First-principles data

## AgAlTe2 [I-42d]
HSE06+D3 results
E_f: -0.4 eV atom⁻¹

## orthorhombic FeSiO3 [Pbca, orthorhombic]
DFT (PBE) results
E_f: -2.0 eV atom⁻¹
lab value: formation enthalpy = -2388.8 kJ/mol for Fe2Si2O6, or -2.4758 eV/atom (ferrosilite, 298 K)

## rock-salt YS
revTPSS results
E_f: -2.2 eV atom⁻¹

## orthorhombic KAg11V4O16 [Pbca, orthorhombic]
r2SCAN+rVV10 results
E_f: -1.4 eV atom⁻¹